DFT results

crystal  symmetry  system  functional  enthalpy of formation [eV atom⁻¹]
TaW2Co2NiB3  P2_1/c  -  DFT (r2SCAN)  -0.46
Fe5Co4Si  R-3m  -  DFT (r2SCAN)  -0.26
Zr5Mo2Si2C6  P6_3/mmc  -  DFT (r2SCAN)  -0.67
ordered W0.5Mo0.5B  Pmc2_1  -  DFT (r2SCAN)  -0.42
Cd15Be4GaS20  P1  -  r²SCANh  -0.87
Cd2SiS4  Fddd  -  DFT (r2SCAN)  -0.73
Co2O3  C2/m  without spin polarization  r²SCAN+U+rVV10  -0.92
NaSn6Ge24MoTe32  Cm  -  r²SCAN+rVV10  -0.08